Calculated properties

We ran PBEsol on h-BN-like GaN with 16.7% Gd substitution on the cation sublattice, layers constrained to be planar (epitaxial constraint: wurtzite-phase (0001), biaxial strain 0%, single quasirandom configuration, Ga40Gd8N48) (remark: not checked against measurements) and found that its a is 3.293 angstrom and its unit-cell edge c is 5.195 angstrom. We ran r2SCAN+rVV10//PBE0-D3(BJ) on the gas-phase reaction Hf(N(CH3)2)4 → Hf(CH3NCH2)(N(CH3)2)2 + HN(CH3)2 (remark: not checked against measurements) and found that its reaction enthalpy at 298 K is 255.2 kJ mol⁻¹. When a 4-atom Mo cluster on bare monoclinic HfO2(-111) (lowest form found, unreacted with the surface) is calculated with r2SCAN+rVV10 (remark: this method missed its lab check; rests on an intact structure that is metastable against reacting with the surface), the cluster binding energy per atom vs. separated adatoms on the surface (positive = bound) is 2.22 eV and the dissociation energy for loss of one atom as an isolated adatom is 3.16 eV. We ran PBEsol on cation-deficient wurtzite GaN with 4.17% of cation sites vacant to compensate Hf on 12.5% of cation sites (single-domain, fully relaxed Ga40Hf6N48 supercell, one special quasi-random structure) (remark: not checked against measurements) and found that its elastic constant C11 is 288 GPa, its elastic constant C12 is 125 GPa, its elastic constant C13 is 98 GPa, its elastic constant C33 is 275 GPa and its elastic constant C44 is 78 GPa. When the etch step (*Ge)2(*SiF)SiF + HF(g) → (*Ge)(*SiF)SiF2 + *GeH (HF breaking the Si-Ge back bond; Ge in place of two of the site's Si neighbours) on Si(100)-(2×1), with one F on each dimer atom (1.18 nm² cell) is calculated with transition-state theory on RPBE//r2SCAN+rVV10 (remark: r2SCAN+rVV10 missed its lab check on barriers), the common logarithm of the rate in s⁻¹ per empty site for crossing the barrier from the gas at 1 Torr and 25 °C is -20.9, the common logarithm of the rate in s⁻¹ per empty site for crossing the barrier from the gas at 1 Torr and 250 °C is -10.7 and the common logarithm of the rate in s⁻¹ per empty site for crossing the barrier from the gas at 1 Torr and 600 °C is -5.2. We ran ωB97M-V without VV10//ωB97X-D3(BJ) on gaseous BOF2 (name: difluorooxoboron) and found that its permanent electric dipole moment is 0.08 D. We ran transition-state theory on rev-vdW-DF2//r2SCAN+rVV10 on octylphosphonic acid adsorbed on pristine Mo(110) (simulation cell cross-section 1.54 nm²) (remark: this method missed its lab check on desorption; crowded by its periodic images) and found that its Arrhenius activation energy for molecular desorption (250 °C) is 2.17 eV, its log10(k_des/s⁻¹) for molecular desorption at 150 °C is -5.3, its log10(k_des/s⁻¹) for molecular desorption at 250 °C is -0.3, its log10(k_des/s⁻¹) for molecular desorption at 350 °C is 3.1 and its log10(k_des/s⁻¹) for molecular desorption at 450 °C is 5.4. When W_Si in 4H-carborundum (4H polytype, charge +1, spin 1/2, on the quasi-cubic site of Si, about Cs symmetry, nucleus: Si with 4 C at 1.88 to 1.89 Å, 3.18 Å from the atom with the most spin) is calculated with r2SCAN on HSE06 geometries, the spin density integrated over the atom's Voronoi cell is 0.025 electrons. When the dissociation of Mo(HCl)N* into MoN* and HCl* on Mo/N-terminated β-Mo2N(001) is calculated with RPBE//rev-vdW-DF2 (remark: this method puts whole depositions too far uphill), the reaction energy relative to isolated adsorbed species, without coadsorbate interactions is 0.39 eV. When TaCl4* → TaCl3* + Cl* on the Al-terminated Al3Ta(110) surface is calculated with RPBE//rev-vdW-DF2 (remark: the program warned about an electronic state), the activation energy from the adsorbed reactant is 0.47 eV. When boron carbide (B13C2) is calculated with rev-vdW-DF2, the closest B–B separation is 1.757 angstrom, the minimum B-C distance is 1.442 angstrom and the closest C–C separation is 2.885 angstrom. We ran transition-state theory on r2SCAN+rVV10 on H2 adsorbed on a full inhibitor layer of 1,2,4-triazole (bound by triazole + OH* → C2H2N3* + H2O; 3.4 per nm²) on amorphous SiO2 with 4.1 OH per nm² (1.45 nm² cell) (remark: this method missed its lab check on layers' densities and losses; one patch of a glass that a learned potential made; the slab has a lower form) and found that its log10(k_des/s⁻¹) for molecular desorption at 450 °C is 13.2. We ran PBEsol on nitrogen-vacancy-assisted migration of nitrogen-site oxygen in delta-titanium(III) nitride (path: the lowest for long-range travel) (remark: a rival form or path lies close; not checked against measurements) and found that its lowest principal value of the elastic dipole difference, saddle point minus orientation-averaged ground state (positive = expansive) is 5.5 eV, its second-largest eigenvalue of the migration dipole tensor P_sad − ⟨Pgs⟩, ground state averaged over its orientations, positive sign for dilation is 8.0 eV and its largest eigenvalue of ΔPij = Pij(saddle) − ⟨Pij(ground state)⟩ averaged over orientations (positive for lattice expansion) is 19.9 eV. When the etch reaction LiF(s) + 2 NH3(g) → LiF(NH3)2(g) of solid LiF (Fm-3m) is calculated with RPBE//r2SCAN+rVV10 (remark: only r2SCAN+rVV10 has a lab check's verdict), the overall ΔE per removed atom is 0.96 eV. We ran RPBE//rev-vdW-DF2 on the reaction CH3NC* + O* → CH2NC* + OH* on Ru(0001) and found that its ΔE‡ from the separately adsorbed reactants is 1.45 eV. We ran transition-state theory on r2SCAN+rVV10 on a single Cu adatom on two layers of pseudomorphic Nb on W(110) (remark: not checked against measurements; the added element's arrangement is assumed) and found that its adatom hop rate per path along the easy diffusion direction at 25 °C is 5.2e+07 s⁻¹, its adatom hop rate per path along the easy diffusion direction at 100 °C is 3.9e+08 s⁻¹, its adatom hop rate per path along the easy diffusion direction at 250 °C is 3.9e+09 s⁻¹ and its adatom hop rate per path along the easy diffusion direction at 400 °C is 1.4e+10 s⁻¹. We ran B3LYP-D4/C-PCM with no outer waters on aqueous [PtCl3(OH)(H2O)2] (octahedral, singlet) and found that its shortest Pt–Cl bond length is 2.297 angstrom, its maximum bond length r_max(Pt–Cl) is 2.354 angstrom, its Pt–OH distance is 1.963 angstrom, its d_min(Pt–OH2) is 2.112 angstrom and its longest Pt–O(aqua) distance is 2.118 angstrom. We ran ωB97M-V//r2SCAN+rVV10 on fluorine adatom on the clean MgO (100) surface (adsorbate density 0.71 nm^-2) (remark: not checked against measurements) and found that its ΔE_ads (negative means binding) is -1.05 eV and its adsorption energy relative to ½ F2 is -0.23 eV. When the gas-phase dissociative ionization e⁻ + GeH2(OMe)2 → GeH2(OMe)⁺ + OCH3 + 2 e⁻ is calculated with PBE0-D3(BJ)//ωB97X-D3(BJ) (remark: not checked against measurements), the thermochemical threshold Eth(0 K) is 10.97 eV. When the Σ25 (534)[11-2] symmetric tilt grain boundary in CsCl-type RuAl is calculated with LDA + Landauer transport (remark: the same calculation in r2SCAN missed its lab check on pure metals' clean boundaries; its magnetic state is unsure), the spin-up areal resistance is 2.16 fΩ m² and the spin-down channel area-specific resistance is 2.16 fΩ m². When hydrogen interstitial defect in amorphous In-Ga-Zn oxide of metal composition In:Ga:Zn = 3:1:2 (168-atom supercell, sample 4, EF at the CBM, referenced to ½H2) is calculated with r2SCAN (remark: a learned potential made the glass; not checked against measurements), the lowest defect formation energy over all sites, charge state +1 is -1.51 eV and the formation energy at the most stable site in charge state -1 (hydride only at charge -1) is 1.09 eV. When a hexagonal wurtzite Al0.75Sc0.25N(0001) slab between the Ta-terminated (111) surfaces of two TaN electrodes shorted together (idealized single-domain stack with sharp interfaces, film of 8 cation planes with minority cations ordered in zigzag chains, its in-plane lattice imposed on TaN (NaCl prototype)) is calculated with TASK on r2SCAN+rVV10 geometries (remark: the same calculation in HSE06 missed its lab check; an electrode reconstructed), the electron Schottky barrier height with polarization pointing away from the interface is 1.72 eV, the electron Schottky barrier height with polarization pointing toward the interface is 2.02 eV, the hole barrier height for polarization directed away from the interface is 3.06 eV and the hole Schottky barrier height with polarization pointing toward the interface is 2.76 eV. We ran r2SCAN on a vacancy of La next to interstitial H in rhombohedral LaAlO3 (R-3c) (charge -2, atom: Al with 6 O at 1.87 to 1.94 Å, 3.2 Å from the defect) and found that its net Bader charge on Al in the ground state is 2.52 e and its change in Al Bader charge relative to the perfect crystal is 0.00 e. We ran HSE06 on r2SCAN geometries on a Ga atom (bonded to 4 O; to 5 O without the defect; 2.34 Å from the defect) at an O vacancy holding two H (charge +2; as one H on metal and a hydroxyl; the missing O was bonded to 1 In and 3 Ga; nearest metals Ga at 1.9 Å, Ga at 2.2 Å, Ga at 2.3 Å, In at 2.5 Å and Ga at 3.6 Å) in indium gallium oxide (amorphous, 1 In per 5 Ga) (remark: such values missed their lab check; a learned potential made the glass; the sign means little, as η is near 1) and found that its ⁷¹Ga QCC (C_Q) is 21.1 MHz. When C2H4 on the Si-terminated (111) surface of C54-phase TiSi2 is calculated with rev-vdW-DF2 (remark: this method missed its lab check on binding energies), the adsorption free energy in the harmonic approximation at 200 °C and 10 Pa is 0.40 eV, the adsorption free energy in the harmonic approximation at 300 °C and 10 Pa is 0.66 eV and the adsorption free energy in the harmonic approximation at 400 °C and 10 Pa is 0.91 eV. When gaseous Al2Cl6 (name: aluminium trichloride dimer) is calculated with B2GP-PLYP-D3(BJ)//ωB97X-D3(BJ) (remark: not checked against measurements), the adiabatic EA with rearrangement of the anion is 1.60 eV and the E(neutral) − E(anion) at the rearranged anion geometry is 4.93 eV. When Ag on Ga's site in InGaZnO4 (P2/m) (Ga and Zn ordered in rows, charge -1, spin 1/2, about Cs symmetry, nucleus: O with 2 Zn at 1.91 Å, 1 Ga at 1.96 Å and 1 Ag at 2.23 Å, 2.23 Å from the atom with the most spin) is calculated with PBEsol on HSE06 geometries, the isotropic part of the ¹⁷O hyperfine tensor is -22.3 MHz, the uniaxial hyperfine constant b of the oxygen-17 nucleus (A∥ = a + 2b) is -12.2 MHz, the ¹⁷O quadrupolar coupling constant CQ is 0.34 MHz and the spin density integrated over the atom's Voronoi cell is 0.074 electrons. When the reaction WBr5* + Si* → WBr4* + SiBr* on Si-terminated tetragonal WSi2(112) is calculated with harmonic transition-state theory on RPBE//rev-vdW-DF2 (remark: the surface itself rearranges; further bonds break past the saddle), the log10 of the reverse rate constant in s⁻¹ at 300 °C, per site at unit coverages is 4.4. We ran HSE06 on r2SCAN+rVV10 geometries on a free-standing (110) film of 6 cation layers cut from tetragonal (P42/nmc) ZrO2 (indexed on a 3.6 × 3.6 × 5.2 Å cell, 2×1 cell, bare, held to its symmetry) (remark: not checked against measurements) and found that its parent bulk phase energy with the monoclinic (P21/c) bulk set to zero is 95.3 meV per cation. When Na_Al in α-aluminum(III) oxide (R-3c) (lowest-energy structure taken separately for each charge) is calculated with DD-r2SCAN (remark: the supercell may bias an open shell's anisotropy; not checked against measurements), the minimum principal component of the elastic dipole tensor, charge state -1, Fermi level at the valence band maximum (positive for expansion) is 9.7 eV, the P2 (principal elastic dipole components ordered P1 ≤ P2 ≤ P3, positive = expansive), q = -1, EF = E_VBM is 16.6 eV and the elastic dipole tensor, max. principal value (q = -1, EF at VBM, > 0 for expansion) is 21.2 eV. When interstitial sodium at an intrinsic stacking fault on the (111) plane of cubic germanium (Fd-3m) (defect charge +1, most favorable bulk site taken as zero) is calculated with HSE06 on r2SCAN geometries (VASP) (remark: not checked against measurements), the relative energy of the site adjacent to 6 germanium atoms at a distance of 1.6 Å from the middle of the fault is -0.550 eV. When interstitial H near the interface of SiO2 on Si0.75Ge0.25(001) strained to Si (3.9 Å into the Si0.75Ge0.25 from interface 2, bonded to 2 Si at charge +1, bonded to 1 Si at charge -1) is calculated with HISS (remark: one site in one model; shallow levels aren't counted), the q(EF = E_VBM), Si0.75Ge0.25 is 1 e and the lowest-energy charge state with the Fermi level at the Si0.75Ge0.25 CBM is -1 e.